Calculated properties

DFT (r2SCAN) gives a Ga atom (bonded to 4 O at 1.81 to 1.88 Å) (the highest in coupling of 3 such) in amorphous In-Ga-Zn-O (In:Ga:Zn = 1:2:1) (sample 6, generated by quenching, no defect introduced) (remark: such values missed their lab check; a learned potential made the glass) a ⁷¹Ga C_Q of 21.0 MHz and an EFG asymmetry parameter η of 0.08. ωB97M-V//ωB97X-D3(BJ) gives the entrance-channel complex of the gas-phase Ti(NH₂)₂F₂ + NH₃ → Ti(NH₂)₃F + HF protolysis (S = 0) (remark: not checked against measurements) an enthalpy change from the free reactants at 298 K of -51.7 kJ mol⁻¹. optB88-vdW//rev-vdW-DF2 predicts that CH3CHI adsorbed on Ru(0001) precovered with 1.9 (MeCp) per nm² (1.59 nm² cell) (remark: the same calculation in rev-vdW-DF2 missed its lab check on clean surfaces; an adsorbed state may be short-lived) has a ΔEf (vs. CH₄(g), HI(g), H₂(g)) of 1.99 eV. LAK on r²SCAN geometries gives a Ga atom (bonded to 5 O; 3.99 Å from the defect) at interstitial H (charge -1; as a hydroxyl; nearest metals Ga at 2.4 Å, Ga at 2.5 Å, Ga at 2.9 Å, Ga at 3.0 Å and Ga at 3.2 Å) in amorphous Ga-Zn-O with Ga:Zn = 5:1 (remark: such values missed their lab check; a learned potential made the glass; metals trap two of the electrons; includes a lasting rearrangement of the glass) a ⁷¹Ga C_Q of -16.9 MHz.